Formula  Symmetry  Case  Functional  Average volume per atom [A^3/atom]
AsF4K  C2  +0.75% biaxial strain in the (001) plane  r2SCAN+D3(BJ)-ATM  16.8
ordered Ge0.5Si4.5C  Pmm2  +1.6% uniaxial strain along [100]  GFN1-xTB (tight binding)  18.1
CsK2Cu3As2  R-3m  -  PET-OMat-S (machine-learned potential)  26.7
Ag3Al2GaSe6  C2  -  LDA  23.5